First-principles data

Crystal & Space group & Case & Theory & Zr magnetic moment [μ_B] & Relaxation volume ΔV$_{rel}$ [Å3] & Minimum Zr-Al distance [Å] & Minimum Zr-Cu distance [Å] \\
\hline
CuAl2 & I4/mcm & Zr on Al's site & r2SCAN meta-GGA & 0.0 & 7.8 & 2.79 & 2.85 \\